rhombohedral ordered In0.625Al0.375Sb (R3m, no. 160) by DFT-r2SCAN → formation energy -0.24 eV/atom
Sc2RuNi (P4/mmm) by DFT-HSE06 (remark: doubtful: it includes the strain energy of another functional's geometry) → formation energy -0.71 eV/atom
rhombohedral ordered ZnSe0.5Te0.5 (R-3m, no. 166) by DFT-HSE06 → formation energy -0.39 eV/atom
rhombohedral ordered In0.2Ga0.2Al0.6Sb (R3m, no. 160) by DFT (LDA) → formation energy -0.16 eV/atom
tetragonal Ru2Si3 (I4/mmm, no. 139) by DFT (LDA) → formation energy -0.42 eV/atom
HgHfO3 (R-3c) by DFT-r2SCAN → formation energy -2.37 eV/atom
orthorhombic Ga4N3As (Pmm2, no. 25) by optB88-vdW → formation energy -0.32 eV/atom
hexagonal ordered Ba0.75Ca0.25 (P-6m2, no. 187) by DFT (LDA) → formation energy 0.03 eV/atom